First-principles data

- Mg2HfTiO6 (space group R3, #146): r2SCAN+U enthalpy of formation -3.4 eV per atom
- NaLaCo2O5 (space group P21/m), no spin: r2SCAN+U enthalpy of formation -2.1 eV per atom